Compound	System	Method	Remark	Projectile kinetic energy [eV]
hydroxylated m-HfO2(-111) (2.3 terminal + 2.3 bridging OH nm⁻²) after 3.1 nm⁻² OH → Cl exchanges	one impact of a neutral 25 eV Ar atom, along the surface normal, aiming point 0.1 Å from the uppermost Hf atom, trajectory missing O at the top by 1.87 Å and Hf 1.0 Å below the top by 0.10 Å, 0 K slab, at the instant of maximum force on the projectile	r²SCAN molecular dynamics	the total energy wasn't well conserved; one trajectory, not a mean	1.29